First-principles data

1. perovskite BaTiO3, (111) film clamped to the lattice of SrRuO3, space group R3m, pseudocubic axes a ≤ b ≤ c, single domain at 0 K and fixed strain: GGA-PBEsol (remark: the same calculation in r2SCAN+rVV10 missed its lab check; functionals disagree over twofold along one direction; the cell is polar, so this may be a frozen ferroelectric's response) lowest eigenvalue of ε(0) 59.4, intermediate principal static dielectric constant 85.0, highest principal value of the static permittivity tensor 85.7
2. SrTiO3 crystallized in a perovskite lattice, (001) film clamped to the lattice of SrNbO3, space group Ima2, pseudocubic axes a ≤ b, single domain at 0 K and fixed strain: GGA-PBEsol (remark: the same calculation in r2SCAN+rVV10 missed its lab check; the cell is polar, so this may be a frozen ferroelectric's response; omits the quantum motion that keeps real SrTiO3 non-polar) lowest eigenvalue of ε(0) 30.3, intermediate principal static dielectric constant 63.2, highest principal value of the static permittivity tensor 69.7
3. a (001) superlattice of anatase TiO2 and ZrO2, 1 and 1 cation planes in turn, stress-free, space group C2, the ideal anatase cell's axes a ≤ b, single domain at 0 K and fixed strain: r2SCAN+rVV10 with PBEsol's Born charges and ε∞ (remark: this method missed its lab check; the cell is polar, so this may be a frozen ferroelectric's response) lowest eigenvalue of ε(0) 14.5, intermediate principal static dielectric constant 23.6, highest principal value of the static permittivity tensor 73.1
4. rutile TiO2, (111) film strained 50% of the way to the lattice of MoO2, space group C2/c, the ideal rutile cell's axes a ≤ b, single domain at 0 K and fixed strain: GGA-PBEsol (remark: the same calculation in r2SCAN+rVV10 missed its lab check; undoped rutile TiO2 comes out much too soft) lowest eigenvalue of ε(0) 103, intermediate principal static dielectric constant 149, highest principal value of the static permittivity tensor 344
5. perovskite SrTiO3:Ba (1 Ba_Sr per 4 f.u.), (001) film at +3% biaxial strain, space group Pmm2, pseudocubic axes a ≤ b, single domain at 0 K and fixed strain: r2SCAN+rVV10 with PBEsol's Born charges and ε∞ (remark: this method missed its lab check; for one orientation of the dopants; the cell is polar, so this may be a frozen ferroelectric's response; its symmetry isn't settled; omits the quantum motion that keeps real SrTiO3 non-polar) lowest eigenvalue of ε(0) 26.7, intermediate principal static dielectric constant 56.9, highest principal value of the static permittivity tensor 65.6
6. perovskite superlattice with SrTiO3 and CaHfO3 layered parallel to the (111) plane, 2 and 2 cation planes in turn, stress-free, space group R3, pseudocubic axes a ≤ b ≤ c, single domain at 0 K and fixed strain: r2SCAN+rVV10 with PBEsol's Born charges and ε∞ (remark: this method missed its lab check; the cell is polar, so this may be a frozen ferroelectric's response; omits the quantum motion that keeps real SrTiO3 non-polar) lowest eigenvalue of ε(0) 37.6, intermediate principal static dielectric constant 39.0, highest principal value of the static permittivity tensor 39.1
7. rutile TiO2, (110) film clamped to the lattice of RuO2, space group Cmm2, the ideal rutile cell's axes a ≤ b, single domain at 0 K and fixed strain: GGA-PBEsol (remark: the same calculation in r2SCAN+rVV10 missed its lab check; the cell is polar, so this may be a frozen ferroelectric's response; undoped rutile TiO2 comes out much too soft) lowest eigenvalue of ε(0) 71.8, intermediate principal static dielectric constant 79.6, highest principal value of the static permittivity tensor 144
8. rutile TiO2 supercell (8 formula units) containing 1 oxygen vacancy and 2 Sc substituting for Ti, lowest arrangement found, (110) film at 0% biaxial strain, space group Imm2, the ideal rutile cell's axes a ≤ b, single domain at 0 K and fixed strain: GGA-PBEsol (remark: the same calculation in r2SCAN+rVV10 missed its lab check; for one orientation of the dopants; undoped rutile TiO2 comes out much too soft) lowest eigenvalue of ε(0) 19.2, intermediate principal static dielectric constant 41.3, highest principal value of the static permittivity tensor 59.4
9. perovskite SrHfO3 with 1 Sr vacancy and 1 O vacancy in 8 formula units, lowest arrangement found, stress-free, space group Pm, pseudocubic axes a ≤ b ≤ c, single domain at 0 K and fixed strain: GGA-PBEsol (remark: the same calculation in r2SCAN+rVV10 missed its lab check) lowest eigenvalue of ε(0) 22.3, intermediate principal static dielectric constant 26.7, highest principal value of the static permittivity tensor 29.5
10. perovskite superlattice with SrTiO3 and CaZrO3 layered parallel to the (111) plane, 2 and 2 cation planes in turn, stress-free, space group R3, pseudocubic axes a ≤ b ≤ c, single domain at 0 K and fixed strain: r2SCAN+rVV10 with PBEsol's Born charges and ε∞ (remark: this method missed its lab check; the cell is polar, so this may be a frozen ferroelectric's response; omits the quantum motion that keeps real SrTiO3 non-polar) lowest eigenvalue of ε(0) 37.4, intermediate principal static dielectric constant 39.7, highest principal value of the static permittivity tensor 39.8
11. perovskite SrTiO3 with 1 Mg for Ti and 1 O vacancy in 8 formula units, lowest arrangement found, stress-free, space group P1, pseudocubic axes a ≤ b ≤ c, single domain at 0 K and fixed strain: r2SCAN+rVV10 with PBEsol's Born charges and ε∞ (remark: this method missed its lab check; a very soft mode makes the permittivity uncertain along one axis; functionals disagree over twofold along one direction; the cell is polar, so this may be a frozen ferroelectric's response; its symmetry isn't settled; omits the quantum motion that keeps real SrTiO3 non-polar) lowest eigenvalue of ε(0) 189, intermediate principal static dielectric constant 228, lower bound on the highest principal static permittivity 340
12. 8-formula-unit anatase TiO2 cell containing 1 Al_Ti and 1 Cl_O, lowest arrangement found, stress-free, space group P1, the ideal anatase cell's axes a ≤ b, single domain at 0 K and fixed strain: GGA-PBEsol (remark: the same calculation in r2SCAN+rVV10 missed its lab check; the cell is polar, so this may be a frozen ferroelectric's response) lowest eigenvalue of ε(0) 24.9, intermediate principal static dielectric constant 41.3, highest principal value of the static permittivity tensor 68.3
13. perovskite SrTiO3:Hf (1 Hf_Ti per 4 f.u.), (001) film at +2% biaxial strain, space group P1, pseudocubic axes a ≤ b, single domain at 0 K and fixed strain: r2SCAN+rVV10 with PBEsol's Born charges and ε∞ (remark: this method missed its lab check; for one orientation of the dopants; the cell is polar, so this may be a frozen ferroelectric's response; omits the quantum motion that keeps real SrTiO3 non-polar) lowest eigenvalue of ε(0) 47.6, intermediate principal static dielectric constant 65.2, highest principal value of the static permittivity tensor 100
14. rutile TiO2–HfO2 with (101) superlattice ordering, 2 and 1 cation planes in turn, stress-free, space group P21/c, the ideal rutile cell's axes, single domain at 0 K and fixed strain: GGA-PBEsol (remark: the same calculation in r2SCAN+rVV10 missed its lab check; the rutile cell can't hold a distortion that may lower it; undoped rutile TiO2 comes out much too soft) lowest eigenvalue of ε(0) 79.6, intermediate principal static dielectric constant 176, highest principal value of the static permittivity tensor 320
15. perovskite CaTiO3 with 1 Y and 1 Ta both substituting for Ti per 8 formula units, lowest arrangement found, stress-free, space group P1, pseudocubic axes a ≤ b ≤ c, single domain at 0 K and fixed strain: DFT-LDA (remark: the same calculation in r2SCAN+rVV10 missed its lab check; the cell is polar, so this may be a frozen ferroelectric's response; r2SCAN+rVV10 overestimates undoped CaTiO3's permittivity) lowest eigenvalue of ε(0) 59.0, intermediate principal static dielectric constant 98.9, highest principal value of the static permittivity tensor 157
16. TiO2 (anatase, 8 f.u. cell, 2 Si in place of Ti), one quasi-random cell, stress-free, space group C2/m, the ideal anatase cell's axes a ≤ b, single domain at 0 K and fixed strain: r2SCAN+rVV10 with PBEsol's Born charges and ε∞ (remark: this method missed its lab check) lowest eigenvalue of ε(0) 21.7, intermediate principal static dielectric constant 32.5, highest principal value of the static permittivity tensor 33.6
17. SmAlO3 crystallized in a perovskite lattice, stress-free, space group Pnma, pseudocubic axes a ≤ b ≤ c, single domain at 0 K and fixed strain: r2SCAN+rVV10 with PBEsol's Born charges and ε∞ lowest eigenvalue of ε(0) 18.4, intermediate principal static dielectric constant 18.6, highest principal value of the static permittivity tensor 22.1
18. perovskite SrHfO3 with 1 Sc and 1 Ta both substituting for Hf per 8 formula units, lowest arrangement found, stress-free, space group P-1, pseudocubic axes a ≤ b ≤ c, single domain at 0 K and fixed strain: DFT-LDA (remark: the same calculation in r2SCAN+rVV10 missed its lab check) lowest eigenvalue of ε(0) 28.2, intermediate principal static dielectric constant 29.8, highest principal value of the static permittivity tensor 31.8
19. Sn-substituted rutile TiO2 (1 Sn_Ti per 8-f.u. cell), (110) film clamped to the lattice of IrO2, space group P1, the ideal rutile cell's axes a ≤ b, single domain at 0 K and fixed strain: DFT-LDA (remark: the same calculation in r2SCAN+rVV10 missed its lab check; the cell is polar, so this may be a frozen ferroelectric's response; undoped rutile TiO2 comes out much too soft) lowest eigenvalue of ε(0) 121, intermediate principal static dielectric constant 167, highest principal value of the static permittivity tensor 415
20. BaTiO3 crystallized in a perovskite lattice, (111) film at +2% biaxial strain, space group Cm, pseudocubic axes a ≤ b ≤ c, single domain at 0 K and fixed strain: GGA-PBEsol (remark: the same calculation in r2SCAN+rVV10 missed its lab check; the cell is polar, so this may be a frozen ferroelectric's response) lowest eigenvalue of ε(0) 23.9, intermediate principal static dielectric constant 41.4, highest principal value of the static permittivity tensor 47.2
21. PbTiO3 crystallized in a perovskite lattice, (001) film at +3% biaxial strain, space group Pmc21, pseudocubic axes a ≤ b, single domain at 0 K and fixed strain: GGA-PBEsol (remark: the same calculation in r2SCAN+rVV10 missed its lab check; functionals give different space groups; the cell is polar, so this may be a frozen ferroelectric's response) lowest eigenvalue of ε(0) 28.7, intermediate principal static dielectric constant 84.3, highest principal value of the static permittivity tensor 112
22. SrZrO3 crystallized in a perovskite lattice, (001) film at +2% biaxial strain, space group Pnma, pseudocubic axes a ≤ b, single domain at 0 K and fixed strain: DFT-LDA (remark: not checked against measurements) lowest eigenvalue of ε(0) 30.7, intermediate principal static dielectric constant 38.5, highest principal value of the static permittivity tensor 49.8
23. Sn-substituted rutile TiO2 (1 Sn_Ti per 8-f.u. cell), (001) film at 0% biaxial strain, space group C2/m, the ideal rutile cell's axes a ≤ b, single domain at 0 K and fixed strain: r2SCAN+rVV10 with PBEsol's Born charges and ε∞ (remark: this method missed its lab check; undoped rutile TiO2 comes out much too soft) lowest eigenvalue of ε(0) 177, intermediate principal static dielectric constant 223, highest principal value of the static permittivity tensor 371
24. perovskite CaTiO3:Hf (3 Hf_Ti per 8 f.u.), one quasi-random cell, stress-free, space group P1, pseudocubic axes a ≤ b ≤ c, single domain at 0 K and fixed strain: DFT-LDA (remark: the same calculation in r2SCAN+rVV10 missed its lab check; the cell is polar, so this may be a frozen ferroelectric's response; r2SCAN+rVV10 overestimates undoped CaTiO3's permittivity) lowest eigenvalue of ε(0) 47.6, intermediate principal static dielectric constant 76.1, highest principal value of the static permittivity tensor 104